Q: What does DFT-PBEsol give for F substituting for C in 211 MAX phase Nb2AlC (1 in 8)?
A: The substitutional energy is 0.84 eV.

Task: estimate the MS0 result for Na substituting for Mo in Mo3Al2C (space group P4132) (1 in 12).
Answer: D(E) averaged from about 0.4 eV below to about 0.4 eV above E_F 0.508 states/eV per atom

Task: estimate the r2SCAN+D3(BJ)-ATM result for the (1 0 0) face of Rb2TiCl4Br2 (space group I4/mmm) (10.7 Å film).
Answer: electron affinity (EA) 4.90 eV

Task: estimate the HSE12s result for the (0 1 0) face of Sc3CoCu2 (space group Cmmm) (6.7 Å film).
Answer: E_vac − E_F 3.68 eV

Q: What does DFT-PBEsol give for a neutral B interstitial in V-phase Sc2AlSi2 (30-atom cell, from the pure elements)?
A: The E_f is 1.01 eV.

Task: estimate the DFT-r2SCAN result for TiSnGe2O8 (space group Immm).
Answer: CBM effective mass 1.13 mₑ

Q: What does r2SCAN-L give for a neutral vacant Au site in Ba2AgAuAs2 (space group P-6m2) (24-atom cell, from the pure elements) (remark: doubtful: it includes the strain energy of another functional's geometry)?
A: The E_f is 0.79 eV.

Q: What does DFT-r2SCAN give for a neutral vacant Se site (next to 3 Cr) in Cr3GaHfSe8 (space group R3m) (26-atom cell) (remark: doubtful: the moment doesn't fit the electron count, so bands are partly filled on this k-mesh)?
A: The total spin moment per cell is 19.86 Bohr magnetons and the largest atomic spin magnetic moment is 3.427 Bohr magnetons.

Task: estimate the rev-vdW-DF2 result for a two-dimensional crystal of Ag2TcI6 (space group R-3) (1 layer).
Answer: E_vac − E_F 5.43 eV

Task: estimate the DFT-r2SCAN result for the (110) surface of Sc2In3 (space group P4/m) (10.0 Å film).
Answer: E_vac − E_F 3.47 eV

Q: What does WC give for the neutral Br self-interstitial in Rb2PtBr2I4 (space group I4/mmm) (36-atom cell)?
A: The calculated E_LUMO − E_HOMO is 0.000 eV.

Q: What does DFT-HSE06 give for the (1 1 0) face of Hf5Mn4Ga (space group P4/mmm) (4.5 Å film)?
A: The D(E) averaged from about 0.2 eV below to about 0.2 eV above E_F is 0.519 states/eV per atom, the spin polarisation near the Fermi level is -1.29 % and the largest atomic spin magnetic moment is 3.898 Bohr magnetons.

Task: estimate the WC result for Pb substituting for Cd in stannite copper cadmium germanium selenide (space group I-42m) (1 in 4).
Answer: calculated E_LUMO − E_HOMO 0.000 eV

Task: estimate the DFT-r2SCAN result for Nb4VGa3 (space group I4/mcm).
Answer: ΔH_f -0.40 eV/atom

Task: estimate the r2SCAN+SOC result for NbW2AlN4 (space group P3m1).
Answer: calculated E_g 0.00 eV

Task: estimate the DFT-PBEsol result for the (10-10) surface of Sc2Ir3Ga (space group P-3m1) (7.6 Å film).
Answer: E_surf 2.29 J m-2

Task: estimate the PET-OMAD-S (machine-learned potential) result for Sc2In2Al3N7 (space group R-3m).
Answer: ΔH_f -1.03 eV/atom

Q: What does RPA@r2SCAN give for Ag2TaNbO6 (space group P4/mmm)?
A: The E_mix (ref. AgTaO3 and AgNbO3, both Pm-3m) is 1.747 meV per atom.

As measured, CoNi (Fm-3m) has an ordered moment of 1.8 μB (for Co, neutron diffraction).
Q: What does DFT-PBEsol give for L10 CoNi?
A: The D(E) averaged from about 0.2 eV below to about 0.2 eV above E_F is 1.091 states/eV per atom, the mean carrier speed at the Fermi energy is 3.263 10⁵ m/s, the spin polarisation near the Fermi level is -73.30 % and the largest atomic spin magnetic moment is 1.743 Bohr magnetons.

Q: What does DFT-r2SCAN give for Ge substituting for Al (site 4 of 4) in CaMg3Al8 (space group P3m1) (1 in 24)?
A: The D(E) averaged from about 0.4 eV below to about 0.4 eV above E_F is 0.400 states/eV per atom.

Task: estimate the r2SCAN+D3(BJ) result for a two-dimensional crystal of ZrTe2 (zirconium ditelluride) (space group R-3m) (2 layers).
Answer: cleavage energy E_cl 0.34 J m-2

Q: What does HSEsol give for the (1 0 0) face of K2SnBr4 (space group C2/m) (6.2 Å film)?
A: The calculated E_g is 3.47 eV.

Q: What does DFT-PBEsol give for the (1 0 0) face of Ag2CuSbSe4 (space group I-42m) (14.3 Å film)?
A: The D(E) averaged from about 0.2 eV below to about 0.2 eV above E_F is 0.433 states/eV per atom.

Task: estimate the DFT-PBEsol result for Sn substituting for Ge in TiNi3Ge2 (space group P63/mmc) (1 in 12).
Answer: substitutional energy 0.74 eV